r²SCAN run on SnHf₂ (C2/m, No. 12), V_Hf (q = 0), Hf-rich finished: E_form = 1.33 eV
r2SCAN+rVV10 run on NbHfS₄ (P2/m, No. 10) finished: mean atomic volume = 20.8 Å3/atom
r²SCAN run on Cs2BeO2 (I4/mmm) finished: calculated minimum direct band gap = 3.45 eV
r²SCAN run on α-lithium aluminate finished: elastic shear modulus = 118 GPa, elastic modulus = 284 GPa
r2SCAN+rVV10 run on SrBiSe2 (P4/mmm) finished: ρ_calc = 6.41 g/cm³, cohesive energy = 3.72 eV/atom, total DOS at the Fermi energy = 0.403 per eV per atom
r²SCAN run on Cu3Zr2N2S3 (R3m) finished: E_f = -1.09 eV/atom
r²SCAN run on TlHf₂B₃ (P6̄m2, No. 187) finished: ρ_calc = 12.35 g/cm³, cohesive energy = 6.33 eV/atom, total DOS at the Fermi energy = 0.316 per eV per atom
DD-RSH-CAM with spin-orbit coupling run on HgNa₂GeO₄ (C2/c, No. 15) finished: calculated electronic band gap = 4.23 eV
r²SCAN run on Rb9NaCu2O6 (C2/m) finished: mean atomic volume = 23.8 Å3/atom
r²SCAN run on AcLa₃Si₄O₁₃ (P1̄, No. 2) finished: calculated electronic band gap = 4.25 eV
r2SCAN+rVV10 run on GaB₄As₅ (I4̄m2, No. 119) finished: mean atomic volume = 15.2 Å3/atom
G0W0@r2SCAN run on LiHF₂ (lithium bifluoride) (R3̄m, No. 166) finished: smallest direct quasiparticle gap from G0W0 on top of r2SCAN = 13.92 eV, difference between the direct and fundamental band gaps (G0W0 from r2SCAN) = 0.02 eV
r²SCAN run on ZrHf₂C₂N (Immm, No. 71) finished: ρ_calc = 10.87 g/cm³, decomposition energy ΔE_d (compound minus competing phases) = 4 meV atom⁻¹, cohesive energy = 7.81 eV/atom, total DOS at the Fermi energy = 0.18 per eV per atom
r²SCAN run on Zn2InAlAs2S2 (P21) finished: net magnetization = 0.00 μ_B/atom
LDA run on Ga₇Ge₉Te₈ (R3m, No. 160) finished: net magnetization = 0.00 μ_B/atom
r²SCAN run on ordered Mg₀.₂₅Zn₁.₇₅GeO₄ (P2, No. 3) finished: ρ_calc = 5.89 g/cm³, decomposition energy ΔE_d (compound minus competing phases) = 0 meV atom⁻¹, cohesive energy = 4.47 eV/atom